Calculated properties

Within r²SCAN+rVV10, the band of the skeletal bend at CH bonded to two C and Hf (the lower in wavenumber of 2 such; one mode per cell) at the reacting site after the step O-H* + Hf(MeCp)2Me(OMe) → O-Hf(MeCp)2(OMe)* + CH4 on hydroxylated α-Al2O3(0001), with 15.3 bridging OH per nm² (1.4 nm² cell) (remark: not checked against measurements; the product may have lower forms) is found to have an IR intensity per cell from the dynamic dipole normal to the surface of 0.2 km/mol.

Within DFT-PBEsol, wurtzite GaN with Mg on 12.5% of the cation sites and Mo on 4.17% of the cation sites (stress-free, one quasi-random Ga40Mg6Mo2N48 cell) (remark: not checked against measurements) is found to have an a-axis lattice constant of 3.220 Å and a c of 5.200 Å.

Within RPBE on r²SCAN geometries, S on W's site at the coherent twin boundary on (112) in W (Im-3m) (remark: not checked against measurements; the reference site may not be converged; a lower structure may be missing) is found to have an E_seg at the site nearest the fault plane, negative for binding of -0.121 eV and an E_seg at the most stable site near the fault, negative for binding of -0.590 eV.

Within LAK on r²SCAN geometries, a Ga atom (neighbours O at 1.81, 1.86 and 1.87 Å; H at 1.62 Å; nearest metal Ga at 2.95 Å; 1.62 Å from the defect) at an O vacancy holding two H (charge +1; as two H on metals; the missing O was bonded to 3 Ga and 1 Zn; nearest metals Ga at 1.8 Å, Ga at 2.0 Å, Ga at 2.4 Å, Zn at 2.5 Å and Ga at 3.5 Å) in amorphous In-Ga-Zn oxide (In:Ga:Zn = 1:4:1) (remark: a learned potential made the glass; the structure isn't a minimum in HSE06; this form is never the stable one in HSE06) is found to have a s-projected atomic spin population (PAW sphere) of 0.001 electrons, an atomic p spin population (PAW sphere) of 0.003 electrons and a d-projected spin population within the atomic PAW sphere of 0.001 electrons.